First-principles data

CoGa3 on diamond(110) by r2SCAN meta-GGA => interface energy 3.76 J/m²
HfNi2Ga on CdZnTe2(110) by r2SCAN meta-GGA => interface energy 0.57 J/m²
Ti2Pd on H-terminated diamond(100) by r2SCAN meta-GGA => interface energy 1.55 J/m²
YS on O-terminated diamond(100) by r2SCAN meta-GGA => interface energy -4.40 J/m²
VNi3 on c-BN(001) by r2SCAN meta-GGA => interface energy 3.10 J/m²
Ni on GaN(10-10) by r2SCAN meta-GGA => interface energy 2.19 J/m²
RhPb2 on 3C-SiC(100) by r2SCAN meta-GGA => interface energy 1.06 J/m²
WIr3 on InAlP2(001) by r2SCAN meta-GGA => interface energy 1.08 J/m²
NbAl3 on InP(100) by r2SCAN meta-GGA => interface energy 0.98 J/m²
Hf5Si3 on Si(111), with segregated Sb by r2SCAN meta-GGA => interface energy 1.15 J/m²
Ag3Sb on Ge(110) by r2SCAN meta-GGA => interface energy 0.61 J/m²
HfGe on ZnTe(001) by r2SCAN meta-GGA => interface energy 0.68 J/m²
YAs on GaN(0001) by r2SCAN meta-GGA => interface energy 1.53 J/m²
HfNi2Ga on N-terminated diamond(100) by r2SCAN meta-GGA => interface energy 2.34 J/m²
Y5Si3 on Ge(111) by r2SCAN meta-GGA => interface energy -0.44 J/m²
LaPt5 on AlP(110) by r2SCAN meta-GGA => interface energy 0.48 J/m²